When HfTi2SiO8 in Pmmn is calculated with DFT (PBEsol), the ΔH_f is -3.03 eV atom⁻¹. When Zr4B2SbS in P-6m2 is calculated with SevenNet-l3i5 (machine-learned potential), the ΔH_f is -0.97 eV atom⁻¹. When RuPdGe2Si2 in R-3m is calculated with hybrid DFT (HSE06) (remark: doubtful: it includes the strain energy of another functional's geometry), the ΔH_f is -0.20 eV atom⁻¹. We ran DFT (PBEsol) on ordered LiAl0.5Ga0.5S0.5Se1.5 in P1 and found that its ΔH_f is -1.02 eV atom⁻¹. We ran hybrid DFT (HSE06) on cubic CsPbBr3 in Pm-3m and found that its ΔH_f is -1.45 eV atom⁻¹. We ran DFT-LDA on MoCr8 in I4/mmm (remark: doubtful: it includes the strain energy of another functional's geometry) and found that its ΔH_f is 0.06 eV atom⁻¹. When Mg3IrAu2 in P4/mmm is calculated with DFT (r2SCAN), the ΔH_f is -0.55 eV atom⁻¹. We ran DFT (PBEsol) on In8O8Te3S in P4/mmm and found that its ΔH_f is -0.96 eV atom⁻¹. When Co3CuSn4 in P3m1 is calculated with MS-B86bl (remark: doubtful: it includes the strain energy of another functional's geometry), the ΔH_f is 0.26 eV atom⁻¹. We ran TM on MnFe3PtPd in Pmm2 (remark: doubtful: it includes the strain energy of another functional's geometry) and found that its ΔH_f is 0.04 eV atom⁻¹. When FeTi2Te4 in C2/m is calculated with DFT (PBEsol), the ΔH_f is -0.54 eV atom⁻¹. When VMoNi8 in P4/m is calculated with r2SCAN+rVV10, the ΔH_f is -0.09 eV atom⁻¹. We ran optB88-vdW on KBaHgBi in F-43m and found that its ΔH_f is -0.71 eV atom⁻¹. We ran DFT (PBEsol) on HgScAu in P-62m and found that its ΔH_f is -0.60 eV atom⁻¹. When MgZr3Ir2NiIn2 in Amm2 is calculated with hybrid DFT (HSE06), the ΔH_f is -0.69 eV atom⁻¹. We ran SG4 on Pd2S3 in R-3m (remark: doubtful: it includes the strain energy of another functional's geometry) and found that its ΔH_f is -0.20 eV atom⁻¹. When La4AsS7 in P-4m2 is calculated with SevenNet-0 (machine-learned potential), the ΔH_f is -1.74 eV atom⁻¹. When Ni2AuZn in I4/mmm is calculated with DFT (PBEsol), the ΔH_f is -0.11 eV atom⁻¹. We ran DFT-LDA on SrNiSe3 in P6_3mc (remark: doubtful: it includes the strain energy of another functional's geometry) and found that its ΔH_f is -0.79 eV atom⁻¹. When ZnCd5S2Te4 in P3m1 is calculated with DFT (PBEsol), the ΔH_f is -0.43 eV atom⁻¹. We ran AM05 on ZrNi2Si5 in I4/mmm (remark: doubtful: it includes the strain energy of another functional's geometry) and found that its ΔH_f is -0.36 eV atom⁻¹. When CaGaF5 in C2/m is calculated with DFT (r2SCAN), the ΔH_f is -3.47 eV atom⁻¹. When VW in Pm-3m is calculated with DFT (r2SCAN), the ΔH_f is -0.08 eV atom⁻¹. When PbFe2ZrO6 in R32 is calculated with DFT (PBEsol) (remark: doubtful), the ΔH_f is -1.71 eV atom⁻¹. We ran MACE-MPA-0 (machine-learned potential) on MgLa2ZrO6 in R-3 and found that its ΔH_f is -3.42 eV atom⁻¹. When ordered Cs0.25Li0.75TaO3 in Im-3 is calculated with DFT (r2SCAN), the ΔH_f is -2.81 eV atom⁻¹. We ran SevenNet-l3i5 (machine-learned potential) on C24H12Br6 in P-1 (remark: doubtful: it includes the strain energy of another functional's geometry) and found that its ΔH_f is 0.04 eV atom⁻¹. When V5W3Pd4 in Imm2 is calculated with DFT (r2SCAN), the ΔH_f is -0.13 eV atom⁻¹. We ran DFT (r2SCAN) on Sr4Au3Sb in I4/mmm and found that its ΔH_f is -0.89 eV atom⁻¹. When BaPdMnGa in R3m is calculated with DFT (r2SCAN), the ΔH_f is -0.47 eV atom⁻¹. We ran DFT (PBEsol) on Mo3Pd2 in I4/mmm and found that its ΔH_f is 0.02 eV atom⁻¹. When Ti2Ni4CdGa in P4/mmm is calculated with MS1, the ΔH_f is -0.27 eV atom⁻¹.